{"formula": "Al3GaLi2N2O4", "sg": "Pmc2_1", "xc": "r2SCAN+rVV10", "remark": "no self-trapped carrier was found", "stabilisation energy of the self-trapped hole relative to the delocalised hole [eV]": 0.00}
{"formula": "(3-11)-oriented Al9InMg5Te20 surface", "sg": "P1", "xc": "r2SCAN+rVV10", "E_surf [J/m^2]": 0.57}